Simulation summary

| compound | case | functional | remark | result |
|---|---|---|---|---|
| gaseous Zr(OMe)2 | name: dimethoxozirconium | PBE0-D3(BJ)//ωB97X-D3(BJ) | not checked against measurements; a ground state's spin is unsure | first vertical ionization energy 5.90 eV; adiabatic ionization potential 5.68 eV; vertical electron affinity (VEA) 0.34 eV; electron affinity E(optimized neutral) − E(optimized anion) 0.57 eV |
| the gas-phase dissociative electron attachment e⁻ + RuF3Cl → RuF2Cl + F⁻ | - | PBE0-D3(BJ)//ωB97X-D3(BJ) | not checked against measurements; a ground state's spin is unsure | 0 K thermochemical threshold energy -0.09 eV |